anatase TiO2, nitrogen-on-oxygen substitution neighboring a nitrogen-on-oxygen substitution, charge +1, spin 1/2, about Cs symmetry, nucleus: N with 1 N at 1.31 Å and 3 Ti at 2.05 to 2.23 Å, part of the defect and with the most spin by HSE06 hybrid DFT (remark: this charge is never the stable one) => nitrogen-14 hyperfine interaction tensor eigenvalue closest to zero -6.97 MHz, ¹⁴N HFC principal value Aii (second largest in magnitude) -8.54 MHz, principal ¹⁴N hyperfine coupling constant of largest magnitude 48.6 MHz, core contribution to A_iso(¹⁴N) -19.2 MHz
wurtzite AlN (P63mc), Ge on Al's site next to Si on Al's site, charge +1, spin 1/2, about Cs symmetry, nucleus: N with 3 Al at 1.90 to 1.91 Å and 1 Ge at 1.93 Å, 1.93 Å from the atom with the most spin, mean of 2 alike by HSE06 hybrid DFT (remark: this charge is never the stable one) => nitrogen-14 hyperfine interaction tensor eigenvalue closest to zero 25.6 MHz, ¹⁴N HFC principal value Aii (second largest in magnitude) 25.7 MHz, principal ¹⁴N hyperfine coupling constant of largest magnitude 33.6 MHz, core contribution to A_iso(¹⁴N) -1.95 MHz
α-GaN, silicon-on-gallium substitution neighboring a lithium-on-gallium substitution, charge +1, spin 1, about C1 symmetry, nucleus: N with 3 Ga at 1.90 to 1.92 Å and 1 Li at 1.93 Å, 3.37 Å from the atom with the most spin by HSE06 hybrid DFT => nitrogen-14 hyperfine interaction tensor eigenvalue closest to zero 1.35 MHz, ¹⁴N HFC principal value Aii (second largest in magnitude) 2.08 MHz, principal ¹⁴N hyperfine coupling constant of largest magnitude 7.01 MHz, core contribution to A_iso(¹⁴N) -2.04 MHz
4H-SiC, titanium-on-silicon substitution neighboring a nitrogen-on-carbon substitution, 4H polytype, charge 0, spin 1/2, on the hexagonal site of C and the quasi-cubic site of Si, about Cs symmetry, nucleus: N with 3 Si at 1.83 Å and 1 Ti at 2.11 Å, part of the defect, 2.11 Å from the atom with the most spin by HSE06 hybrid DFT => nitrogen-14 hyperfine interaction tensor eigenvalue closest to zero -0.50 MHz, ¹⁴N HFC principal value Aii (second largest in magnitude) -2.80 MHz, principal ¹⁴N hyperfine coupling constant of largest magnitude -2.95 MHz, core contribution to A_iso(¹⁴N) -0.01 MHz
β-Si3N4 (P63/m), Ag on Si's site, charge -1, spin 1, about Cs symmetry, nucleus: N with 2 Si at 1.69 Å and 1 Ag at 2.03 Å, 2.03 Å from the atom with the most spin by HSE06 hybrid DFT => nitrogen-14 hyperfine interaction tensor eigenvalue closest to zero 14.6 MHz, ¹⁴N HFC principal value Aii (second largest in magnitude) 19.0 MHz, principal ¹⁴N hyperfine coupling constant of largest magnitude 38.7 MHz, core contribution to A_iso(¹⁴N) -9.01 MHz
hexagonal La2O3 (P-3m1), strontium-on-lanthanum substitution neighboring a nitrogen-on-oxygen substitution, charge +3, spin 1/2, on the O site with 4 La at a mean 2.39 Å, about C1 symmetry, nucleus: N with 2 O at 1.35 Å, 1 Sr at 2.66 Å and 3 La at 2.68 to 3.29 Å, part of the defect and with the most spin by HSE06 hybrid DFT => nitrogen-14 hyperfine interaction tensor eigenvalue closest to zero 0.24 MHz, ¹⁴N HFC principal value Aii (second largest in magnitude) 1.59 MHz, principal ¹⁴N hyperfine coupling constant of largest magnitude 107 MHz, core contribution to A_iso(¹⁴N) -34.8 MHz
h-BN, silicon-on-boron substitution neighboring a beryllium-on-boron substitution, at the measured lattice, charge -1, spin 1/2, about C1 symmetry, nucleus: N with 2 B at 1.42 to 1.43 Å and 1 Si at 1.70 Å, 1.7 Å from the atom with the most spin by HSE06 hybrid DFT (remark: this charge is never the stable one) => nitrogen-14 hyperfine interaction tensor eigenvalue closest to zero 17.7 MHz, ¹⁴N HFC principal value Aii (second largest in magnitude) 18.0 MHz, principal ¹⁴N hyperfine coupling constant of largest magnitude 25.8 MHz, core contribution to A_iso(¹⁴N) -2.09 MHz
sinoite (Si2N2O), cobalt-on-silicon substitution, charge -2, spin 3/2, about C1 symmetry, nucleus: N with 2 Si at 1.64 to 1.65 Å and 1 Co at 1.95 Å, 1.95 Å from the atom with the most spin by HSE06 hybrid DFT => nitrogen-14 hyperfine interaction tensor eigenvalue closest to zero 2.54 MHz, ¹⁴N HFC principal value Aii (second largest in magnitude) 3.22 MHz, principal ¹⁴N hyperfine coupling constant of largest magnitude 5.29 MHz, core contribution to A_iso(¹⁴N) -0.61 MHz
monoclinic HfO2, scandium-on-hafnium substitution neighboring a nitrogen-on-oxygen substitution, charge -1, spin 1/2, on the O site with 4 Hf at a mean 2.20 Å, about C1 symmetry, nucleus: N with 3 Hf at 2.13 to 2.19 Å and 1 Sc at 2.53 Å, part of the defect and with the most spin by HSE06 hybrid DFT (remark: this charge is never the stable one) => nitrogen-14 hyperfine interaction tensor eigenvalue closest to zero -19.4 MHz, ¹⁴N HFC principal value Aii (second largest in magnitude) -19.9 MHz, principal ¹⁴N hyperfine coupling constant of largest magnitude 87.5 MHz, core contribution to A_iso(¹⁴N) -36.1 MHz